At the r²SCAN level, Pd14Te [P-1] shows an average Bader volume per Pd atom of 15.2 Å³ and an average Bader volume per Te atom of 18.2 Å³.

According to r²SCAN, TiNiSi-type MnNiSi has an average Bader volume per Mn atom of 10.8 Å³, an average Bader volume per Ni atom of 12.3 Å³ and an average Bader volume per Si atom of 12.8 Å³.

According to r2SCAN+U, Al$_{19}$CrO$_{30}$ [P1] has an average Bader volume per Al atom of 3.2 Å³, an average Bader volume per Cr atom of 7.4 Å³ and an average Bader volume per O atom of 12.0 Å³.

According to r²SCAN, ScHfCu$_6$ [Pmm2] has an average Bader volume per Sc atom of 10.2 Å³, an average Bader volume per Hf atom of 13.3 Å³ and an average Bader volume per Cu atom of 14.6 Å³.

At the r²SCAN level, V$_5$W$_{11}$ [P4/mmm] shows an average Bader volume per V atom of 10.1 Å³ and an average Bader volume per W atom of 17.2 Å³.

According to r2SCAN+rVV10, KGeICl2 [P21/m] has an average Bader volume per K atom of 21.9 Å³, an average Bader volume per Ge atom of 22.1 Å³, an average Bader volume per I atom of 46.9 Å³ and an average Bader volume per Cl atom of 32.6 Å³.

At the r²SCAN level, Sc2WO6 [P321] shows an average Bader volume per Sc atom of 8.5 Å³, an average Bader volume per W atom of 8.5 Å³ and an average Bader volume per O atom of 13.3 Å³.

According to r2SCAN+U, Ni$_2$Mn$_3$Cr(PO$_4$)$_6$ [P1] has an average Bader volume per Ni atom of 10.2 Å³, an average Bader volume per Mn atom of 6.9 Å³, an average Bader volume per Cr atom of 7.5 Å³, an average Bader volume per P atom of 2.8 Å³ and an average Bader volume per O atom of 14.5 Å³.

According to r2SCAN+rVV10, La$_8$Bi$_3$SbTe$_4$ [R$\bar{3}$m] has an average Bader volume per La atom of 24.9 Å³, an average Bader volume per Bi atom of 45.9 Å³, an average Bader volume per Sb atom of 44.8 Å³ and an average Bader volume per Te atom of 44.0 Å³.

According to r²SCAN, thortveitite-type Cd$_2$As$_2$O$_7$ has an average Bader volume per Cd atom of 15.1 Å³, an average Bader volume per As atom of 7.5 Å³ and an average Bader volume per O atom of 15.2 Å³.

At the r2SCAN+rVV10 level, TlLaTiO4 [P4/nmm] shows an average Bader volume per Tl atom of 26.6 Å³, an average Bader volume per La atom of 17.4 Å³, an average Bader volume per Ti atom of 7.1 Å³ and an average Bader volume per O atom of 13.2 Å³.

According to r2SCAN+rVV10, C$_{12}$H$_8$Br$_2$FeN$_4$ [Pnnm] has an average Bader volume per Fe atom of 10.7 Å³, an average Bader volume per C atom of 10.7 Å³, an average Bader volume per N atom of 18.7 Å³, an average Bader volume per H atom of 5.9 Å³ and an average Bader volume per Br atom of 33.3 Å³.

At the r²SCAN level, Fr$_2$AgF$_4$ [Cmce] shows an average Bader volume per Fr atom of 39.3 Å³, an average Bader volume per Ag atom of 14.9 Å³ and an average Bader volume per F atom of 15.4 Å³.

At the r²SCAN level, SrZnOTe [Cmc2$_1$] shows an average Bader volume per Sr atom of 19.2 Å³, an average Bader volume per Zn atom of 13.9 Å³, an average Bader volume per O atom of 16.3 Å³ and an average Bader volume per Te atom of 45.5 Å³.

According to r²SCAN, Y2Pd5Ga4 [Fmmm] has an average Bader volume per Y atom of 16.9 Å³, an average Bader volume per Pd atom of 21.1 Å³ and an average Bader volume per Ga atom of 15.7 Å³.

At the r²SCAN level, BiCm3O3 [C2/m] shows an average Bader volume per Bi atom of 40.4 Å³, an average QTAIM atomic volume of Cm of 19.8 Å³ and an average Bader volume per O atom of 14.5 Å³.

According to r²SCAN, ScNbCoRu [F$\bar{4}$3m] has an average Bader volume per Sc atom of 9.7 Å³, an average Bader volume per Nb atom of 15.0 Å³, an average Bader volume per Co atom of 15.8 Å³ and an average Bader volume per Ru atom of 21.7 Å³.

At the r²SCAN level, Ca$_3$Zn$_2$Sn [Cmmm] shows an average Bader volume per Ca atom of 15.3 Å³, an average Bader volume per Zn atom of 33.2 Å³ and an average Bader volume per Sn atom of 42.1 Å³.

According to r2SCAN+rVV10, C$_8$H$_{18}$Cl$_6$N$_{10}$P$_6$ [P$\bar{1}$] has an average Bader volume per C atom of 8.2 Å³, an average Bader volume per H atom of 6.3 Å³, an average Bader volume per P atom of 4.0 Å³, an average Bader volume per N atom of 15.9 Å³ and an average Bader volume per Cl atom of 30.7 Å³.

According to r²SCAN, MoSi2-type Ti$_2$Zn [I4/mmm] has an average Bader volume per Ti atom of 13.6 Å³ and an average Bader volume per Zn atom of 19.5 Å³.

At the r²SCAN level, ordered Mg$_{0.75}$Hg$_{0.25}$S [P$\bar{4}$3m] shows an average Bader volume per Mg atom of 6.4 Å³, an average Bader volume per Hg atom of 25.3 Å³ and an average Bader volume per S atom of 35.8 Å³.

At the r2SCAN+rVV10 level, NaLiPaBr$_6$ [P$\bar{3}$1c] shows an average Bader volume per Na atom of 9.8 Å³, an average Bader volume per Li atom of 3.9 Å³, an average Bader volume per Pa atom of 20.7 Å³ and an average Bader volume per Br atom of 39.7 Å³.

According to r2SCAN+rVV10, Ge4SeS3 [P-1] has an average Bader volume per Ge atom of 18.7 Å³, an average Bader volume per Se atom of 26.4 Å³ and an average Bader volume per S atom of 24.3 Å³.

According to r²SCAN, NiAs-type PtBi [P63/mmc] has an average Bader volume per Pt atom of 22.5 Å³ and an average Bader volume per Bi atom of 23.6 Å³.

At the r2SCAN+rVV10 level, Ca$_2$ZnBi$_2$ [P2$_1$/c] shows an average Bader volume per Ca atom of 15.6 Å³, an average Bader volume per Zn atom of 19.4 Å³ and an average Bader volume per Bi atom of 47.8 Å³.

According to r²SCAN, Nb$_2$MoO$_8$ [P1] has an average Bader volume per Nb atom of 9.5 Å³, an average Bader volume per Mo atom of 9.0 Å³ and an average Bader volume per O atom of 15.2 Å³.

According to r²SCAN, Rh3Bi [Pm-3m] has an average Bader volume per Rh atom of 15.7 Å³ and an average Bader volume per Bi atom of 16.8 Å³.

At the r²SCAN level, Rb4HgF6 [R-3c] shows an average Bader volume per Rb atom of 25.7 Å³, an average Bader volume per Hg atom of 17.1 Å³ and an average Bader volume per F atom of 16.7 Å³.

According to r2SCAN+rVV10, Na2PbHfCl8 [P2/m] has an average Bader volume per Na atom of 9.3 Å³, an average Bader volume per Pb atom of 24.8 Å³, an average Bader volume per Hf atom of 11.5 Å³ and an average Bader volume per Cl atom of 33.4 Å³.

At the r²SCAN level, Na$_2$MnVSe$_4$ [P2/m] shows an average Bader volume per Na atom of 9.4 Å³, an average Bader volume per Mn atom of 11.4 Å³, an average Bader volume per V atom of 10.8 Å³ and an average Bader volume per Se atom of 32.1 Å³.

According to r²SCAN, Ag$_5$In$_4$ [P$\bar{1}$] has an average Bader volume per Ag atom of 19.7 Å³ and an average Bader volume per In atom of 20.5 Å³.

According to r2SCAN+rVV10, Ba$_4$N [P$\bar{1}$] has an average Bader volume per Ba atom of 54.5 Å³ and an average Bader volume per N atom of 23.3 Å³.